compound	method	remark	thermodynamic energy threshold E_thr at 0 K [eV]
gas-phase dissociative ionization e⁻ + GeMe2(NH2)2 → GeMe2(NH2)⁺ + NH2 + 2 e⁻	CCSD(T)//ωB97X-D3(BJ)	not checked against measurements	9.75